Simulation summary

| compound | symmetry | case | experiment | method | remark | theoretical band gap [eV] |
|---|---|---|---|---|---|---|
| As2BaCaLi2 | P-3m1 | - | - | HSE06 | - | 1.17 |
| Ba2TiPdO6 | Fm-3m | - | - | WC | - | 0.57 |
| PtRh2Ru | I4/mmm | - | - | AM05 | - | 0.00 |
| CoPd7 | Fm-3m | - | - | r2SCAN+rVV10 | - | 0.00 |
| Al3As2Ga3N4 | P3m1 | - | - | HSE12 | - | 0.00 |
| Ga2In | I41/amd | - | - | PBEsol | - | 0.00 |
| ScAl2F9 | P-3m1 | - | - | EV93 | - | 6.86 |
| TiNiGe | P-6m2 | on the lattice of TiIrGe | - | HSE06 | - | 0.00 |
| Cd5HgSe4Te2 | P3m1 | - | - | HSE06 | - | 0.55 |
| ZnSiN2 | R-3m | +0.5% uniaxial strain along [11-20] | - | LDA | - | 2.10 |
| LaZrCo2Pb2 | P-3m1 | - | - | HSE06 | - | 0.00 |
| Cd2Mg3ZnTe6 | P1 | - | - | HSE06 | - | 2.38 |
| scheelite-type O4VY | I41/a | - | O4VY (I41/amd): band gap 3.8 eV | mBEEF | - | 3.14 |
| CsHKSb | P3m1 | - | - | BEEF-vdW | - | 0.77 |
| HfNbS2Te2 | P3m1 | - | - | optPBE-vdW | - | 0.00 |
| rhombohedral Ca3O5Si | - | ε_biax = -3.6% in the (10-10) plane, all other strains zero | - | PBEsol | - | 3.31 |
| AsAu2InSe4 | P1 | - | - | HSE06 | - | 1.21 |
| As2In5PSb2 | Imm2 | [100]–[001] shear strain: +2.4% | - | SCAN0 | doubtful: the step to a band edge, which was taken from another method's bands, may not hold here | 0.81 |
| GeMo3PtSi3 | P4mm | - | - | PBEsol | - | 0.00 |
| AuCs2I3Rb2 | Cmmm | - | - | PBE0 | - | 4.57 |
| CdZn3Te4 | R3m | - | - | evGW0@r2SCAN | - | 2.28 |
| IrPtAl2 | Cmme | on the lattice of IrCuAl2 | - | r2SCAN | - | 0.00 |
| AuLaSn | P63mc | - | - | LDA | - | 0.00 |
| Y6CoO12 | R-3 | on the lattice of Sc6CoO12 | - | HSE06 | doubtful: the run may have ended in a false, metastable or unconverged electronic or spin state | 0.00 |